Calculated properties

* RuIr2Co2, slab model of the (0001) surface, slab thickness of about 10 Å, indexed in the ordered cell, Ir atoms nearest the surface replaced with Cu: PBEsol+SOC electron work function 4.60 eV
* SrPd2P4, slab model of the (100) surface, ≈10-Å-thick layer, indices in the ordered crystal's lattice basis: vdW-DF-cx electron work function 4.35 eV